First-principles data

oxygen vacancy defect in an amorphous HfO2 capacitor with top and bottom Ru(0001) electrodes, 3.3 Å from the electrode's outer plane at interface 1, in the amorphous HfO2, at a site bonded to 3 Hf, 10.5×10¹³ per cm²
functional: DFT (PBEsol)
remark: one site in one model
number of electrons the electrode gains from the defect, from Bader analysis: 0.64

monoclinic Ga2O3, platinum replacing gallium, octahedral Ga site, charge +1, no free-carrier scattering, 1e20 defects/cm³, averaged over directions
functional: PBEsol (partly with r²SCAN force constants) + T-matrix and Boltzmann transport
remark: the same calculation in r2SCAN missed its lab check on dopants that give free carriers; the defect's scattering is probably a little low
lattice thermal conductivity at 300 K with defect scattering from force-constant changes only: 16.0 W/m·K

hydroxylated α-Al2O3(0001) surface with 15.3 bridging OH groups per nm², O atom (in H2HfO2; bonded to H and Hf; one of 2 alike) of the adsorbed product of the step O-H* + O-Hf(OH)3* → (O)2Hf(OH)2* + H2O (earlier: HfCl4 binds at O-H and loses Cl as HCl, then H2O replaces the grafted group's Cl with OH, releasing HCl (three times)), coverage 0.73 per nm²
functional: PBEsol ΔSCF on r²SCAN+rVV10 geometries
remark: its lab check passed, but had no case like this; the product may have lower forms
O 1s core ionization energy (relative to the vacuum level of the surface with no adsorbate, calibrated using one experimental peak): 535.41 eV
binding energy offset of the oxygen 1s photoemission peak from the substrate's own peak: 1.07 eV

substitutional B at the Al site 4.2 Å below the Al/Ru-terminated RuAl(110) surface
functional: BEEF-vdW on rescaled rev-vdW-DF2 geometries
remark: the same calculation in rev-vdW-DF2 missed its lab check on pure metals
substitution energy of B for Al (B referenced to gas-phase BH3 minus 3/2 H2, Al to solid Al): 1.21 eV

tetragonal perovskite BaTiO3, copper in an interstitial position, with the pure elements as reservoirs
functional: rev-vdW-DF2 with HSE06 band edges
remark: the perfect host is probably unstable at 0 K; a lower state may be missing; not checked against measurements
formation energy with the Fermi level at midgap: 2.32 eV
ground-state defect charge for EF − EV = Eg/2: 2 e

pristine TiN(100), reaction [C2H2N3]* + Ru(tmm)(CO)3 → [C2H2N3]Ru(tmm)(CO)2* + CO (Ru(tmm)(CO)3 = tricarbonyl(trimethylenemethane)ruthenium) at a full inhibitor layer of 1,2,4-triazole (bound by triazole → C2H2N3* + ½ H2; 5.6 per nm²), 1.78 nm² cell, gas at 10 Pa
functional: transition-state theory on r²SCAN+rVV10
remark: not checked against measurements; with estimated vibrations
Arrhenius desorption energy E_des of the gaseous product, T = 250 °C: 0.29 eV
lg(A/s⁻¹), desorption of the gaseous product, T = 250 °C: 15.8
base-10 logarithm of the product desorption rate constant in s⁻¹ at 250 °C: 13.0

3-atom Sn cluster on bare NiSi(010), in the setting Pnma, whose b is the shortest axis, lowest form found, including any reaction with the surface
functional: r²SCAN+rVV10
remark: may include a change of the surface itself; it reacts with the surface, and a lower structure may well be missing; the thin slab distorts; the surface is metastable, as it has a lower form
minimum Sn–Sn distance within the cluster: 3.28 Å
shortest distance to a surface Ni atom: 2.52 Å
overall charge state of the cluster from Bader charge analysis: 1.16 e
net spin magnetization of the cluster by Hirshfeld partitioning: 0.0 Bohr magnetons
E_adh, frozen free-cluster reference (positive = bound): 9.33 eV

the gas-phase dissociative ionization e⁻ + GeOI2 → GeI2 + O⁺ + 2 e⁻
functional: B2GP-PLYP-D3(BJ)//ωB97X-D3(BJ)
remark: not checked against measurements
0 K thermochemical threshold energy: 17.25 eV

a-Ga-Zn-O (cation ratio Ga:Zn = 1:1), O atom (neighbours Ga at 1.84 Å (which has 4 O), Ga at 1.86 Å (4 O), Ga at 1.94 Å (3 O); 3.18 Å from the defect) at an O vacancy (charge 0; the missing O was bonded to 2 Ga and 1 Zn; nearest metals Zn at 1.6 Å, Ga at 1.6 Å, Ga at 2.7 Å, Zn at 3.7 Å and Ga at 3.7 Å)
functional: DFT (r2SCAN)
remark: such values missed their lab check; a learned potential made the glass
NQCC C_Q for ¹⁷O: 5.07 MHz
η (EFG): 0.35

gaseous Ta(NtBu)Br, name: bromo(tert-butylimido)tantalum
functional: ωB97M-V//ωB97X-D3(BJ)
Ta 5d character of the added electron's orbital in the geometry-optimised anion: 97 %
r_rms (added-electron orbital, anion at its optimized geometry): 1.3 Å

gaseous SiH2BrI⁺, doublet, cation of: bromoiodosilane
functional: ωB97X-D3(BJ)
q_Hirshfeld(Si): 0.43 e
Hirshfeld partial charge on each hydrogen atom: 0.00 e
q_Hirshfeld(Br): 0.16 e
q_Hirshfeld(I): 0.42 e
Hirshfeld atomic spin population of silicon: 0.01
Hirshfeld spin population per H atom: 0.00

P42/nmc-phase HfO2 whose cation sites are 6.25% Ca and whose O sites are 3.12% vacant, the vacancies compensating the dopant, clamped to the polar phase's (001) plane at +2% biaxial strain, in its own lowest orientation, one quasi-random Hf30Ca2O62 cell
functional: DFT (r2SCAN)
remark: not checked against measurements; the tetragonal cell is distorted, and is tetragonal only on average
smallest of the three pseudocubic lattice parameters: 5.044 Å
middle pseudocubic lattice parameter: 5.135 Å
longest edge of the pseudocubic cell: 5.362 Å

O-covered Mo(110) (0.50 ML, threefold sites, 2×1), intact adsorbed CO, coverage 0.89 per nm²
functional: r²SCAN on r²SCAN+rVV10 geometries
work function (WF) of the surface with the adsorbed species: 5.35 eV

Pca2_1 ZrO2 (100) slab in vacuum (4 cation layers), polar axis c, in-plane lattice relaxed, with areas as cut, bare
functional: r²SCAN+rVV10
remark: not checked against measurements
avg. O bond length (O CN = 2, higher-E_vac side): 1.97 Å
mean Bader charge on O atoms coordinated to 2 cations on the higher-vacuum-level face: -1.20 e
avg. O bond length (O CN = 3, higher-E_vac side): 2.17 Å
mean Bader charge on O atoms coordinated to 3 cations on the higher-vacuum-level face: -1.36 e

the gas-phase dissociative ionization e⁻ + C2HF5 → CF3⁺ + CHF2 + 2 e⁻, parent molecule: pentafluoroethane
functional: PBE0-D3(BJ)//ωB97X-D3(BJ)
0 K thermochemical threshold energy: 12.93 eV

H2O adsorbate on TaSi2(10-12), Si-terminated
functional: rev-vdW-DF2
remark: this method missed its lab check
binding energy to the surface (negative if bound): -0.43 eV